DFT results

GGA-PBE run on nickel trialuminide (Cmcm, orthorhombic) finished: volume = 14.8 Å³ per atom
r²SCAN run on TlLiF4 (I41/a, tetragonal) finished: density = 6.76 g cm⁻³, energy relative to competing phases = -35 meV per atom, atomisation energy per atom = 3.63 eV per atom
r²SCAN run on NiMn5Hf (I4mm, tetragonal) finished: ΔEf = -0.12 eV per atom
r²SCAN run on Nb3CsSe6 (P6322, hexagonal) finished: volume = 29.8 Å³ per atom